[r2SCAN] Ta2NbC3 [Immm]: elongation of the crystal's equilibrium form = 1, flatness of the crystal's equilibrium form = 1.01, weighted surface energy of the Wulff shape = 1.672 J m-2, energy of formation of a 5 nm nanocrystal = -0.501 eV atom⁻¹, equilibrium morphology sphericity = 0.81